First-principles data

monoclinic hafnium(IV) oxide, S-Si pair (SO–SiHf), q = 0, 4-fold coordinated O site, host O–Hf bond lengths 2.14–2.25 Å by r2SCAN → Bader charge of one Hf atom 3.2 Å from the defect center 2.59 e, Bader charge of one O atom 3.3 Å from the defect center -1.29 e, Bader charge of one Hf atom 3.5 Å from the defect center 2.59 e, Bader charge of one Hf atom 3.6 Å from the defect center 2.66 e, Bader charge of one Hf atom 3.7 Å from the defect center 2.63 e, O Bader charge (mean of 2 atoms, 3.8 Å from defect centre) -1.33 e